Simulation summary

Crystal & System & Theory & Remark & Shortest cell edge in the pseudocubic setting [Å] & Intermediate pseudo-cubic cell parameter [Å] & Longest edge of the pseudocubic cell [Å] \\
\hline
antipolar orthorhombic Pbca ZrO$_2$ with a boron cation fraction of 6.25% and a compensating oxygen-vacancy concentration of 1.56% of O sites & 0 GPa, Zr$_{30}$B$_2$O$_{63}$ quasirandom supercell, single configuration & LDA & not checked against measurements & 5.013 & 5.021 & 5.191 \\
ZrO$_2$ with the monoclinic P21/c structure and 6.25% cationic substitution by Ce & lattice-matched to the polar phase's (001) plane under -2% biaxial strain, own minimum-energy orientation, cation disorder from a single Zr$_{30}$Ce$_2$O$_{64}$ SQS & r2SCAN+rVV10 & not checked against measurements & 4.986 & 5.183 & 5.385 \\